DFT results

## lithium magnesium nitride, film with its surfaces parallel to the (101) planes, t ≈ 12 Å, outermost Li atoms replaced with Ag
SCAN results
electron affinity: 2.89 eV

## CdHg₂Zn₃Se₆ (Cm, monoclinic), (010) slab, 19.0 Å slab
PBE results
electron affinity: 4.81 eV

## La₃YO₆ (P3m1, trigonal), (112̄0) slab, 3.8 Å slab
r2SCAN+rVV10 results
electron affinity: 1.19 eV

## rutile-type silicon(IV) oxide, (110) slab, 5.9 Å slab
PBE+D3 results
electron affinity: 4.17 eV
expt.: SiO2 (amorphous): electron affinity 0.9 eV (300 K, approximate)